Computed values

| Compound | Symmetry | System | Functional | Result |
|---|---|---|---|---|
| trigonal Co<sub>2</sub>GaGe<sub>2</sub> | P-3m1 | - | r2SCAN meta-GGA | shear modulus 65 GPa; Young's modulus 171 GPa |
| monoclinic AgCdInSe<sub>3</sub> | Cm | H interstitial | r2SCAN+rVV10, against HSE06's band edges | formation energy of interstitial H⁺ at the valence-band top 0.78 eV |
| trigonal Bi<sub>4</sub>GeTe<sub>4</sub> | P-3m1 | - | rev-vdW-DF2 | net magnetic moment 0.00 μB/atom |
| rhombohedral Li<sub>2</sub>Ca<sub>2</sub>Mg<sub>2</sub>Sn<sub>2</sub>Te<sub>7</sub> | R-3m | - | HSE06 hybrid DFT | calculated least direct gap 1.52 eV |
| orthorhombic TiSiAs | Pnma | - | r2SCAN meta-GGA | shear modulus 89 GPa; Young's modulus 217 GPa |
| orthorhombic Ba<sub>4</sub>Mn<sub>2</sub>O<sub>7</sub> | Cmce | - | r2SCAN meta-GGA | shear modulus 48 GPa; Young's modulus 123 GPa |
| orthorhombic SrAg<sub>2</sub>Sn<sub>2</sub>Cl<sub>8</sub> | Pnn2 | - | r2SCAN+rVV10, without spin-orbit coupling, over all directions | mean electron effective mass 1.06 m_e |
| monoclinic Cd<sub>2</sub>ZnBeS<sub>4</sub> | Pc | - | r2SCAN meta-GGA | net magnetic moment 0.00 μB/atom |
| monoclinic Al<sub>5</sub>Si<sub>18</sub>C<sub>20</sub>PN<sub>4</sub> | Pm | - | the study of doping limits (r2SCAN, against HSE06's band edges) | n-type doping limit below the conduction-band bottom 0.09 eV; p-type doping limit above the valence-band top 1.74 eV; lower doping limit 0.09 eV |
| hexagonal Ca<sub>3</sub>(BO<sub>3</sub>)P | P6<sub>3</sub>/mmc | - | HSE06 hybrid DFT | calculated least direct gap 3.30 eV |
| LaNiO3 | Pnma | - | r2SCAN meta-GGA | mean surface energy of the equilibrium shape 1.36 J/m²; flatness of the equilibrium shape 1.01; elongation of the equilibrium shape 1.03; sphericity of the equilibrium shape 0.93; formation energy of a 5 nm particle -2.365 eV per atom |
| rhombohedral Ca<sub>3</sub>Ge<sub>2</sub> | R-3 | - | r2SCAN meta-GGA | net magnetic moment 0.00 μB/atom |